First-principles data

PdP2S6 (C2); r2SCAN+rVV10 and r2SCAN; largest thickness-shear coupling k²: 1.4 %; highest transverse thin-film piezoelectric coefficient e31,f: 0.34 C/m²; maximum piezoelectric energy-harvesting figure of merit (FOM): 0.86 GPa
BaCrF5 (P212121, no. 19), at a temperature of 300 K; r2SCAN+U; phononic part of the thermal conductivity for heat flow along the crystallographic a axis: 1.3 W/(m K); κL,b: 1.3 W/(m K); κph ∥ c: 1.4 W/(m K)